First-principles data

Formula & Space group & Functional & Remark & Result \\
\hline
HgB$_{2}$C$_{8}$N$_{8}$ & P$\bar{3}$m1 & r2SCAN+D3(BJ) & - & calculated min. direct gap 5.024 eV \\
HfCrAl6 & P4/mmm & MACE-MPA-0 (machine-learned potential) & - & C$_{44}$ 98.55 GPa; Hill-averaged Poisson ratio 0.226; polycrystalline longitudinal sound velocity 6.624 km s⁻¹; transverse sound velocity v$_{t}$ of the polycrystalline aggregate 3.940 km s⁻¹; Debye temperature from elastic constants 518.4 K \\
MgAlInGeO$_{6}$ & R3 & r2SCAN+rVV10 & doubtful & orientationally averaged effective hole mass (harmonic average) 1.873 m_e \\
V3MoC4 & I4/mmm & r2SCAN+SOC & - & density of states within about 0.2 eV of the Fermi energy 0.546 states/eV per atom \\
NaAg$_{2}$GeSi & I4mm & DFT-r2SCAN & - & formation energy 0.0 eV atom⁻¹ \\
SrMg$_{2}$Au$_{2}$In$_{2}$ & R$\bar{3}$m & PET-MAD-S 1.6 (machine-learned potential) & - & lowest zone-centre optic mode frequency (negative when imaginary) 33.06 cm-1 \\
Ca$_{2}$RuCoSn$_{4}$ & Amm2 & DFT-PBEsol & - & density of states within about 0.2 eV of the Fermi energy 0.536 states/eV per atom; Hill-averaged shear modulus G$_{H}$ 41.80 GPa; polycrystalline Young's modulus (Hill) 106.2 GPa; Hill-averaged Poisson ratio 0.271; polycrystalline longitudinal sound velocity 4.353 km s⁻¹; transverse sound velocity v$_{t}$ of the polycrystalline aggregate 2.441 km s⁻¹ \\
vanadium aluminium carbide MAX phase & P6$_{3}$/mmc & r2SCAN+rVV10 & doubtful: the average over energy may be far from the value at the Fermi level itself, and can even change the other way & density of states within about 0.2 eV of the Fermi energy 0.532 states/eV per atom \\